Computed values

r²SCAN+D3(BJ)-ATM gives As_{Po} in rocksalt strontium polonide (1 in 16) a theoretical widest gap near the Fermi level of 1.861 eV and a theoretical gap between filled and empty levels of 0.000 eV.
PBEsol predicts that Sc8Si (I4/mmm) has a density of states within about 0.4 eV of the Fermi level of 1.548 states/eV per atom.